Calculated properties

crystal; symmetry; case; method; result
ZrC; Fm-3m; O trapped at a vacancy of C, O next to 6 Zr; r2SCAN; "ħω_min of the three O normal modes (frozen host) 44 meV; O vibrational energy ħω (middle of three modes, frozen host lattice) 44 meV; highest of the three localised-mode energies of oxygen (frozen host) 44 meV"
VSi2; P6222; O migration by the interstitial mechanism, at the highest saddle for diffusion within the (001) plane, O next to 1 Si and 2 V; r2SCAN; "lower vibrational energy ħω of O perpendicular to the migration path (host atoms fixed) 75 meV; higher vibrational energy ħω of O perpendicular to the migration path (host atoms fixed) 84 meV"
Nb4N3; I4/mmm, no. 139; O hopping between interstitial positions, at rest O takes a site of N and pushes that atom out, at the highest saddle for diffusion within the (001) plane, O next to 6 Nb, host N displaced off the lattice sites; r2SCAN; "ħω_min of the three O normal modes (frozen host) 34 meV; O vibrational energy ħω (middle of three modes, frozen host lattice) 41 meV; highest of the three localised-mode energies of oxygen (frozen host) 53 meV"